Compound & Space group & Case & Method & Theoretical band gap [eV] \\
\hline
WNbTe4 & Cmm2 & - & HSE06 hybrid DFT & 0.00 \\
NaLuSe2 & R-3m & on the lattice of NaGdSe2 & GGA-PBEsol & 1.98 \\
Cs2TaOI5 & I4mm & - & HSE06 hybrid DFT & 2.02 \\
HgCdSTe & R3m & +1% biaxial strain in the (0001) plane & M08-SO & 1.60 \\